Calculated properties

* Lu2Ge2O7 (C2/m, monoclinic), (110) face, thickness t = 16.1 Å: vdW-DF2 (remark: doubtful: it includes the strain energy of another functional's geometry) E_surf 0.93 J/m2
* CdGeO3 perovskite (Pnma), (001) surface, 10.5 Å film: HSEsol+SOC (remark: doubtful: it includes the strain energy of another functional's geometry) E_surf 1.13 J/m2
* HfNbPd (P4/nmm, tetragonal), (100) face, thickness t = 6.8 Å: r²SCAN E_surf 2.31 J/m2
* Sc6FeSe2 (P-62m, hexagonal), (10-10) face, thickness t = 12.7 Å: HISS (remark: doubtful: it includes the strain energy of another functional's geometry) E_surf 0.46 J/m2
* LaCoPdSb2 (P4/nmm, tetragonal), (110) face, thickness t = 4.5 Å: HSE12s (remark: doubtful: it includes the strain energy of another functional's geometry) E_surf 1.02 J/m2
* Ta3Ga2N (P4132, cubic), (001) face, thickness t = 5.2 Å: HSE (remark: doubtful: it includes the strain energy of another functional's geometry) E_surf 2.41 J/m2
* ordered Cd0.4Hg0.6Te (Imm2, orthorhombic), (100) face, thickness t = 4.6 Å: r²SCAN E_surf 0.16 J/m2
* Ca4BiTe2I (I4/mmm, tetragonal), (100) face, thickness t = 12.7 Å: HSE E_surf 0.30 J/m2